First-principles data

clean monoclinic ZrO$_2$($\bar{1}$11) surface, C atom (bonded to 4 F) of intact adsorbed CF4, adsorbed at a surface density of 0.75 × 10¹⁴ per cm² by HSE06 ΔSCF on r2SCAN+rVV10 geometries (remark: not checked against measurements; less sure, as electrons probably drifted into a level that the hole pulls down) → C 1s XPS peak shift in binding energy, referenced to C with 4 bonded F neighbours in CF$_4$ vapour -0.41 eV
zinc selenide, I on the Se site (ISe) by r2SCAN → Bader charge on I for defect charge state q = +1 -0.42 e
amorphous In-Zn oxide (In:Zn = 1:2), 48 Zn atoms, defect-free, quenched sample 4 by r2SCAN (remark: not checked against measurements; a learned potential made the glass) → site-averaged Zn 1s binding energy shift ΔE$_B$ neglecting final-state effects for the 38 atoms with a first coordination shell of 4 O, relative to the overall Zn average -0.01 eV, site-averaged Zn 1s binding energy shift ΔE$_B$ neglecting final-state effects for the 8 atoms with a first coordination shell of 5 O, relative to the overall Zn average -0.15 eV
In-Ga-Zn oxide (amorphous, 1:2:1 metal atomic ratio), O atom (bonded to 2 Ga and 1 Zn; 3.13 Å from the defect) at an O vacancy holding two H (charge +2; as one H on metal and a hydroxyl; the missing O was bonded to 2 In, 1 Ga and 1 Zn; nearest metals Zn at 2.0 Å, In at 2.2 Å, In at 2.3 Å, Ga at 2.5 Å and In at 3.4 Å) by HSE06 on r2SCAN geometries (remark: such values missed their lab check; a learned potential made the glass) → nuclear quadrupole coupling constant C_Q of ¹⁷O 4.94 MHz
the reaction HCOOH* → CHOH* + O* on Ir(111) precovered with 1.2 (EtCp) per nm², 1.61 nm² cell by r2SCAN+rVV10//rev-vdW-DF2 (remark: the same calculation in rev-vdW-DF2 missed its lab check on clean surfaces' barriers; the clean surface's cell may differ in width) → transition-state energy relative to that on the clean surface, both referenced to the gas phase -0.07 eV
a bilayer of WSiGeN4 (N-Ge-N-W-N-Si-N from the bottom) on WSi2N4 sliding from AbBcBbA BcCaCcB to AbBcBbA CaAbAaC stacking, sites lettered from the bottom, anions in capitals, strained to a common lattice by LDA (remark: not checked against measurements; the LDA lacks long-range dispersion) → interlayer binding energy (in AbBcBbA BcCaCcB stacking) 10.26 meV/Å²
O vacancy in the interfacial region of orthorhombic HfO$_2$(100) on amorphous Al$_2$O$_3$, d = 5.1 Å from interface 2 into a-Al$_2$O$_3$, local coordination 3 × Al by TASK (remark: one site in one model; a lower structure may be missing; the same calculation in HSE06 missed its lab check) → defect charge transition energy (+2/0) above the valence band edge of orthorhombic HfO$_2$ 2.73 eV
amorphous indium zinc oxide with an atomic In:Zn ratio of 1:1, Zn atom (bonded to 4 O and 1 H; to 4 O without the defect; 2.19 Å from the defect) at interstitial H (charge -1; as H on metal; nearest metals Zn at 1.6 Å, In at 1.9 Å, Zn at 2.2 Å, In at 3.2 Å and In at 3.2 Å) by r2SCAN (remark: not checked against measurements; a learned potential made the glass; usually not the lowest form at this charge; without the cell's charged background, about 0.2 eV higher per unit of positive charge; with the core hole its sign may differ) → Zn 1s binding energy shift in the initial-state approximation, relative to the Zn mean in the pristine film 0.25 eV, change in the atom's initial-state Zn 1s binding energy on introducing the defect 0.00 eV
clean Ag(111), ordered monolayer of the alcohol C10H5F17O (R-OH → RO* + ½ H2, R = 1H,1H,2H,2H-perfluorodecyl), surface density 2.78 molecules per nm², 1 in each cell by optB88-vdW on rev-vdW-DF2 geometries (remark: this kind of calculation missed its lab check; such changes were mostly too negative; noisy by about 0.05 eV) → ΔWF upon coating -0.08 eV
CH$_3$NHCH* → CH$_3$NHC* + H* on Co/Si-terminated CoSi$_2$(110) by optB88-vdW//rev-vdW-DF2 (remark: not checked against measurements) → reaction energy with each species adsorbed separately 0.46 eV
A-lanthanum oxide, Hf–Hf complex (HfLa–HfLa), charge +1, spin 1/2, about C1 symmetry, nucleus: Hf with 6 O at 2.10 to 2.15 Å, part of the defect, 3.96 Å from the atom with the most spin by HSE06 (remark: this charge is never the stable one) → spin density integrated over the atom's Voronoi cell 0.005 electrons, N$_d$↑ − N$_d$↓ in the atom's PAW sphere 0.003 electrons
bare Ge(001)-2×1, band of the antisymmetric Si-Cl stretch of Cl bonded to Si (mixed with the bend of GeH bonded to three Ge; 2 modes per cell) at the reacting site after the step SiH2Cl2(g) → SiHCl2* + H* (at the two atoms of one dimer (bare Ge and bare Ge)), 2.6 nm² surface cell by r2SCAN+rVV10 (remark: the product may have lower forms) → bond length averaged over the stretching bonds 2.055 angstrom, k$_∥$ (Cartesian, interatomic, along the bond) 14.5 eV/Å², assigned motion's contribution to the vibrational band 50 %